First-principles data

Q: What does r²SCAN+rVV10 give for Rb$_{2}$KO(NO$_{2}$) in I4cm?
A: The E$_{form}$ is -1.1 eV atom⁻¹.